Computed values

WMoSe4 (P-6m2) was studied in optB88-vdW, where its elastic constant C33 equals 46.28 GPa, its elastic constant C44 equals 11.47 GPa and its Poisson's ratio (Hill average) equals 0.239.
Ga2SeTe2 (R-3m) was studied in rev-vdW-DF2, where its elastic constant C33 equals 45.44 GPa, its elastic constant C44 equals 8.33 GPa, its Poisson's ratio (Hill average) equals 0.366, its longitudinal speed of sound in a polycrystal equals 3.050 km/s, its transverse speed of sound in a polycrystal equals 1.402 km/s and its elastic Debye temperature equals 159.1 K.
InGa2N3 (I-4m2) was studied in DFT (PBE), where its elastic constant C33 equals 216.4 GPa, its elastic constant C44 equals 109.0 GPa, its Poisson's ratio (Hill average) equals 0.276, its Vickers hardness (empirical estimate) equals 11.93 GPa, its longitudinal speed of sound in a polycrystal equals 6.427 km/s and its transverse speed of sound in a polycrystal equals 3.576 km/s.
tetragonal hafnium oxide was studied in DFT (PBE), where its elastic constant C33 equals 287.9 GPa, its elastic constant C44 equals 15.11 GPa and its Poisson's ratio (Hill average) equals 0.356. As measured, HfO2 (phase not stated) has a Poisson's ratio of 0.25 (bulk value).
ordered GaTe0.5Se0.5 (R3m) was studied in DFT-LDA, where its elastic constant C33 equals 31.66 GPa, its elastic constant C44 equals 9.27 GPa and its Poisson's ratio (Hill average) equals 0.255.
Within rev-vdW-DF2, CdCl2-type cadmium bromide (R-3m) is found to have an elastic constant C33 of 23.68 GPa, an elastic constant C44 of 6.23 GPa and a Poisson's ratio (Hill average) of 0.292.
Within DFT (PBEsol), MgZnGe2O6 (R3) (on the lattice of MgZnSn2O6) is found to have an elastic constant C33 of 8.78 GPa, an elastic constant C44 of 27.14 GPa, a Poisson's ratio (Hill average) of 0.074, a longitudinal speed of sound in a polycrystal of 3.762 km/s, a transverse speed of sound in a polycrystal of 2.552 km/s and an elastic Debye temperature of 368.4 K.
SnSi7Ge8 (P-4m2) was studied in GFN1-xTB (tight binding), where its elastic constant C33 equals 109.1 GPa, its elastic constant C44 equals 42.20 GPa, its Poisson's ratio (Hill average) equals 0.294, its Vickers hardness (empirical estimate) equals 5.380 GPa, its longitudinal speed of sound in a polycrystal equals 5.579 km/s and its transverse speed of sound in a polycrystal equals 3.011 km/s.
Within DFT-LDA, ferroelectric lithium niobate (R3c) is found to have an elastic constant C33 of 251.5 GPa, an elastic constant C44 of 75.83 GPa, a Poisson's ratio (Hill average) of 0.249, a longitudinal speed of sound in a polycrystal of 6.915 km/s, a transverse speed of sound in a polycrystal of 3.996 km/s and an elastic Debye temperature of 608.2 K. As measured, LiNbO3 (R3c) has a C33 of 245 GPa (single crystal, constant field), a C44 of 60 GPa (single crystal), a Poisson's ratio of 0.25, a longitudinal speed of sound of 6.6 km/s (single crystal), a transverse speed of sound of 3600 m/s (single crystal, quasi-shear wave, about 5 deg from Z axis in Y-Z plane) and a Debye temperature of 560 K (hexagonal, single crystal).
SnSrTi2O6 (P4/mmm) was studied in DFT (PBE), where its elastic constant C33 equals 300.8 GPa, its elastic constant C44 equals 95.19 GPa, its Poisson's ratio (Hill average) equals 0.266, its longitudinal speed of sound in a polycrystal equals 7.481 km/s, its transverse speed of sound in a polycrystal equals 4.226 km/s and its elastic Debye temperature equals 606.5 K.
ordered AlP0.5As0.5 (P-4m2) was studied in DFT (PBE), where its elastic constant C33 equals 114.9 GPa, its elastic constant C44 equals 56.77 GPa, its Poisson's ratio (Hill average) equals 0.249, its Vickers hardness (empirical estimate) equals 6.724 GPa, its longitudinal speed of sound in a polycrystal equals 6.678 km/s and its transverse speed of sound in a polycrystal equals 3.861 km/s.
Within DFT (PBEsol), ZnSiO3 (R32) is found to have an elastic constant C33 of 432.1 GPa, an elastic constant C44 of 86.63 GPa, a Poisson's ratio (Hill average) of 0.332, a longitudinal speed of sound in a polycrystal of 8.117 km/s, a transverse speed of sound in a polycrystal of 4.068 km/s and an elastic Debye temperature of 655.3 K.